Computed values

Calculations on initially clean a-InGaZnO4 after O → 2 F exchange at 6.0 O sites per nm² (1.16 nm² surface cell) with r2SCAN+rVV10 (remark: one patch of a glass that a learned potential made) yield a mean Bader charge (added F bonded to 1 Ga and 1 Zn) of -0.75 e, a mean F-Zn bond length (added F bonded to 1 Ga and 1 Zn) of 2.113 Å and a mean F-Ga bond length (added F bonded to 1 Ga and 1 Zn) of 1.847 Å. Calculations on bare Cu(110) following fluorine adsorption, 5.6 × 10¹⁴ cm⁻² F added (0.72 nm² surface cell) with r2SCAN+rVV10 yield a mean net atomic charge (Bader) of added F with 2 Cu neighbours of -0.68 e and a mean F-Cu bond length for added F bonded to 2 Cu of 1.906 Å. With r2SCAN+rVV10, we obtain for HCl-treated TiO2 anatase (101) (bare before treatment, 5.2 HCl/nm² adsorbed) (1.16 nm² surface cell) a mean net atomic charge (Bader) of added Cl with 1 Ti neighbours of -0.58 e and a mean Cl-Ti bond length for added Cl bonded to 1 Ti of 2.275 Å. With r2SCAN+rVV10, we obtain for a rearranged variant of OH/a-Al2O3 after 5.4 F-for-OH substitutions per nm² (1.11 nm² surface cell) (remark: a rebuilt layer, which a real surface needn't reach; one patch of a glass that a learned potential made) a mean net atomic charge (Bader) of added F with 1 Al neighbours of -0.88 e and a mean F-Al bond length for added F bonded to 1 Al of 1.684 Å. Calculations on initially bare Al(111), after adsorbing 3.6 Cl per nm² (0.83 nm² cell) with r2SCAN+rVV10 (remark: a rebuilt layer, which a real surface needn't reach) yield a mean net atomic charge (Bader) of added Cl with 2 Al neighbours of -0.88 e and a mean Cl-Al bond length for added Cl bonded to 2 Al of 2.390 Å. With r2SCAN+rVV10, we obtain for AlN(10-10), with one F on each top Al and one H on each top N, after adsorbing 4.3 HF per nm² (0.93 nm² surface cell) (remark: a rebuilt layer, which a real surface needn't reach) a mean net atomic charge (Bader) of added F with 1 Al neighbours of -0.88 e and a mean F-Al bond length for added F bonded to 1 Al of 1.674 Å. With r2SCAN+rVV10, we obtain for (2×1) Si(100) with H on every dimer atom, one each, plus 5.1 adsorbed HF per nm² (1.18 nm² surface cell) (remark: a rebuilt layer, which a real surface needn't reach) a mean net atomic charge (Bader) of added F with 1 Si neighbours of -0.87 e and a mean F-Si bond length for added F bonded to 1 Si of 1.583 Å. Calculations on HF-covered Ge(100), 1.6 molecules/nm² adsorbed on the clean p(2×2) buckled-dimer reconstruction (1.28 nm² surface cell) with r2SCAN+rVV10 yield a mean net atomic charge (Bader) of added H with 1 Ge neighbours of -0.28 e and a mean H-Ge bond length for added H bonded to 1 Ge of 1.534 Å. With r2SCAN+rVV10, we obtain for initially bare amorphous HfO2, after replacing 7.5 O per nm² by S (1.20 nm² cell) (remark: a rebuilt layer, which a real surface needn't reach; one patch of a glass that a learned potential made; the slab may be too thin) a mean net atomic charge (Bader) of added S with 2 Hf neighbours of -1.11 e and a mean S-Hf bond length for added S bonded to 2 Hf of 2.419 Å. With r2SCAN+rVV10, we obtain for β-Si3N4(10-10) (bare starting surface) after loss of 2.3 N/nm² and uptake of 3 F per N lost (1.32 nm² surface cell) (remark: a rebuilt layer, which a real surface needn't reach) a mean net atomic charge (Bader) of added F with 1 Si neighbours of -0.86 e and a mean F-Si bond length for added F bonded to 1 Si of 1.573 Å. With r2SCAN+rVV10, we obtain for 2D MoS2 (one monolayer thick) after swapping 11.5 S atoms per square nanometre for O (1.40 nm² surface cell) a mean net atomic charge (Bader) of added O with 3 Mo neighbours of -1.05 e and a mean O-Mo bond length for added O bonded to 3 Mo of 2.132 Å. With r2SCAN+rVV10, we obtain for Si0.5Ge0.5(100)(2×1) with one H on each dimer atom and 3.3 HCl per nm² adsorbed onto it (1.23 nm² surface cell) (remark: a rebuilt layer, which a real surface needn't reach; one random arrangement of the alloy) a mean net atomic charge (Bader) of added H with 1 Si neighbours of -0.67 e and a mean H-Si bond length for added H bonded to 1 Si of 1.486 Å.